- ScSbSeTe2, isolated sheet: DFT (PBE) mean distance to the nearest neighbour 2.903 Å, height between the outermost atoms 6.885 Å, lattice constant a 4.132 Å, mean distance from the Sc site to its 6 nearest neighbours 2.873 Å
- ScTaMgAs (Pmmn), using the ScTaInAs cell parameters: DFT (r2SCAN) mean distance to the nearest neighbour 2.628 Å, mean distance from the Mg site to its 6 nearest neighbours 2.971 Å
- Ti3Se5Te (P3m1), on the lattice of Hf3Se5Te: r²SCAN+D3(BJ) mean distance to the nearest neighbour 2.620 Å, mean distance from the Ti site to its 6 nearest neighbours 2.635 Å
- Ba2TiMoO6 (Fm-3m), on the lattice of Pb2TiMoO6: DFT (PBE) mean distance to the nearest neighbour 2.164 Å, mean distance from the Ba site to its 12 nearest neighbours 2.828 Å
- LaYAl2O6 (R32), biaxially strained by +1% in the (0001) plane, cell otherwise fixed: DFT (PBE) mean distance to the nearest neighbour 2.017 Å, shortest distance from Y to its first shell of neighbours 2.302 Å, longest distance from Y to its first shell of neighbours 2.302 Å
- InGe2SbS5, isolated sheet, both in-plane lattice constants changed by +2.4%: DFT (r2SCAN) mean distance to the nearest neighbour 2.671 Å, height between the outermost atoms 12.17 Å, shortest distance from S to its first shell of neighbours 2.547 Å, longest distance from S to its first shell of neighbours 2.913 Å
- ZnSc2Se4 (I-42m), using the ZnIn2Se4 cell parameters: DFT (PBE) mean distance to the nearest neighbour 2.519 Å, mean distance from the Sc site to its 4 nearest neighbours 2.581 Å
- SnGe7S2Se6 (Pm), biaxially strained by +1.6% in the (001) plane, cell otherwise fixed: rev-vdW-DF2 mean distance to the nearest neighbour 2.553 Å, shortest distance from Sn to its first shell of neighbours 2.687 Å, longest distance from Sn to its first shell of neighbours 2.764 Å
- BaCaNb2O6 (P4/mmm), biaxially strained by -4.5% in the (001) plane, cell otherwise fixed: DFT (PBEsol) mean distance to the nearest neighbour 2.100 Å, shortest distance from Ca to its first shell of neighbours 2.720 Å, longest distance from Ca to its first shell of neighbours 2.722 Å
- GaS, isolated sheet, -0.5% in-plane uniaxial strain perpendicular to the shortest lattice vector: DFT (PBE) mean distance to the nearest neighbour 2.367 Å, height between the outermost atoms 4.678 Å, shortest distance from Ga to its first shell of neighbours 2.367 Å, longest distance from Ga to its first shell of neighbours 2.479 Å, transverse strain in the plane 0.114 %
- Zn2GeSiN4 (P21), +2.25% shear strain between [001] and [010]: DFT (r2SCAN) mean distance to the nearest neighbour 1.840 Å, shortest distance from Ge to its first shell of neighbours 1.838 Å, longest distance from Ge to its first shell of neighbours 1.864 Å
- CuInPI (I2_12_12_1), shear strain of +4.5% between the [010] and [001] directions: DFT (PBE) mean distance to the nearest neighbour 2.451 Å, shortest distance from I to its first shell of neighbours 2.786 Å, longest distance from I to its first shell of neighbours 3.080 Å
- Sr2HfSnO6 (P4/mmm), on the lattice of Sr2TiSnO6: DFT (PBEsol) mean distance to the nearest neighbour 2.147 Å, mean distance from the Hf site to its 6 nearest neighbours 1.998 Å
- VCoSi (F-43m), +3% biaxial strain in the (001) plane, other dimensions held: DFT (r2SCAN) mean distance to the nearest neighbour 2.377 Å, shortest distance from Si to its first shell of neighbours 2.377 Å, longest distance from Si to its first shell of neighbours 2.377 Å
- Ni2InSb (Pmn21), +1.5% uniaxial strain along [010], other dimensions held: DFT (PBE) mean distance to the nearest neighbour 2.586 Å, shortest distance from Ni to its first shell of neighbours 2.520 Å, longest distance from Ni to its first shell of neighbours 2.980 Å
- CaLu2CrO6 (R-3), on the lattice of CaLa2CrO6: DFT (PBEsol) mean distance to the nearest neighbour 2.040 Å, mean distance from the Lu site to its 6 nearest neighbours 2.263 Å